Computed values

RhCoPd2As2 [P-4m2] by MS-B86bl => D(E) averaged from about 0.4 eV below to about 0.4 eV above EF 0.254 states/eV per atom
Ti2MnPt2PdAl2 [P-4m2], neutral Pt vacancy (next to 4 Al, 4 Mn and 4 Ti), 32-atom cell by r²SCAN => D(E) averaged from about 0.4 eV below to about 0.4 eV above EF 0.484 states/eV per atom
Sc6PtP2Se3 [P-1], neutral Se monovacancy (site 2 of 2), 36-atom supercell by rev-vdW-DF2 => D(E) averaged from about 0.4 eV below to about 0.4 eV above EF 0.565 states/eV per atom
TaMoS3Se [P1], Cr dopant on a Mo site (next to 3 S and 3 Se), 1 of 4 replaced by HSE (remark: doubtful: the cells may be in different spin or electronic states, so their differences needn't come from the stated change) => D(E) averaged from about 0.4 eV below to about 0.4 eV above EF 0.162 states/eV per atom, spin polarisation of the electronic states near the Fermi level -15.41 %, total magnetic moment per cell 1.966 μB
HfTiPd2Ge4 [P4mm] by vdW-DF => D(E) averaged from about 0.4 eV below to about 0.4 eV above EF 0.578 states/eV per atom
Rh, neutral H at an interstitial site, 27-atom supercell by GGA-PBEsol => D(E) averaged from about 0.4 eV below to about 0.4 eV above EF 1.330 states/eV per atom
Ca2Ag4ZnAl3 [P-4m2], neutral O at an interstitial site, 30-atom supercell by SG4 => D(E) averaged from about 0.4 eV below to about 0.4 eV above EF 0.443 states/eV per atom
ScCu4P2 [P42/mnm], neutral antisite Cu on the Sc sublattice, 28-atom supercell by HSE => D(E) averaged from about 0.4 eV below to about 0.4 eV above EF 0.186 states/eV per atom
Ca3Mg2Ga [Cmmm] by TASK => D(E) averaged from about 0.4 eV below to about 0.4 eV above EF 0.540 states/eV per atom
LaCu2Zn2 [I4/mmm], neutral Zn monovacancy, 25-atom supercell by r²SCAN+D3(BJ) => D(E) averaged from about 0.4 eV below to about 0.4 eV above EF 0.572 states/eV per atom
Pt3Sn4 [R-3m], Pb substituting for Sn (7-fold site), 6.25% Pb by optB88-vdW => D(E) averaged from about 0.4 eV below to about 0.4 eV above EF 0.339 states/eV per atom
Sr3LaFe4O12 [Im-3m], neutral C at an interstitial site, 40-atom supercell by HSE => D(E) averaged from about 0.4 eV below to about 0.4 eV above EF 0.067 states/eV per atom, spin polarisation of the electronic states near the Fermi level 99.98 %, highest spin moment of any atom 3.994 μB
Ti12ZnGa3 [P4/mmm] by r²SCAN+SOC => D(E) averaged from about 0.4 eV below to about 0.4 eV above EF 1.067 states/eV per atom
LaCuO3 [R-3c], Mg dopant on a La site, 1 of 8 replaced by HSE => D(E) averaged from about 0.4 eV below to about 0.4 eV above EF 0.163 states/eV per atom
La6PtSe3S2 [P-1], neutral C interstitial, 36-atom cell by r²SCAN+SOC => D(E) averaged from about 0.4 eV below to about 0.4 eV above EF 0.527 states/eV per atom
Sc8As4S3 [C2/m], neutral Sc vacancy (next to 2 As and 3 S), 30-atom cell by r²SCAN+SOC => D(E) averaged from about 0.4 eV below to about 0.4 eV above EF 0.372 states/eV per atom
L12 Ni3Ge by r²SCAN+rVV10 => D(E) averaged from about 0.4 eV below to about 0.4 eV above EF 0.640 states/eV per atom
Nb10Si7 [P-31m], Zn dopant on a Si site (6-fold site), 1 of 14 replaced by HISS => D(E) averaged from about 0.4 eV below to about 0.4 eV above EF 0.356 states/eV per atom
Fe3Pt [Pm-3n], Al dopant on a Fe site, 1 of 24 replaced by GGA-PBEsol => D(E) averaged from about 0.4 eV below to about 0.4 eV above EF 0.868 states/eV per atom, spin polarisation of the electronic states near the Fermi level -43.57 %, total magnetic moment per cell 63.81 μB, highest spin moment of any atom 2.699 μB
tetragonal CsO2 [I4/mmm], neutral O monovacancy, 24-atom supercell by r²SCAN => D(E) averaged from about 0.4 eV below to about 0.4 eV above EF 1.759 states/eV per atom
cubic K2IrBr6, neutral native K interstitial, 36-atom supercell by MS-B86bl => D(E) averaged from about 0.4 eV below to about 0.4 eV above EF 0.700 states/eV per atom
Mo2P3 [P-6m2] by DFT-LDA => D(E) averaged from about 0.4 eV below to about 0.4 eV above EF 0.219 states/eV per atom
Sr2Au4AgZn3 [P-4m2], neutral Zn monovacancy (4-fold site), 30-atom supercell by r²SCAN+SOC => D(E) averaged from about 0.4 eV below to about 0.4 eV above EF 0.356 states/eV per atom
Ti2AlC [R3m] by GGA-PBEsol => D(E) averaged from about 0.4 eV below to about 0.4 eV above EF 0.435 states/eV per atom